DFT results

| crystal | system | functional | remark | conduction band minimum below the vacuum level [eV] |
|---|---|---|---|---|
| SnTe | two-dimensional structure | SCAN | - | 3.35 |
| SSb₄Se₅ | two-dimensional structure | GGA-PBEsol | - | 4.90 |
| Al2SeS | sheet | WC | doubtful | 4.07 |
| Pb₂SSe | two-dimensional structure, ε_biax = -0.75% in plane | PBE0@PBE | doubtful | 2.54 |
| SnSSe | sheet | PW91 | doubtful | 5.08 |
| OSn | two-dimensional structure | GGA-PBE | - | 2.41 |
| GeO₄Sn₂Zn | two-dimensional structure | HSE06@PBE | doubtful | 2.21 |
| Cl₂Co | two-dimensional structure | PBE+U | - | 4.80 |
| GeS | sheet | GGA-PBE | doubtful: it relaxed to a cell whose proportions differ from the given one's by over 8% | 3.46 |
| HfSSe | two-dimensional structure | r²SCAN | doubtful | 4.91 |
| BiGeSbTe₄ | two-dimensional structure, +3% uniaxial strain along the shortest lattice vector, other dimensions fixed | r²SCAN | doubtful: the k-points may have missed a band edge, or a crossing of bands | 4.45 |
| MoTe2 | sheet, +2.4% biaxial strain in its plane | rSCAN | - | 4.29 |